Computed values

CuNi₃Al₆ [Amm2] was studied in MACE-MPA-0 (machine-learned potential), where its highest zone-centre vibration of the computed cell equals 376.1 cm⁻¹.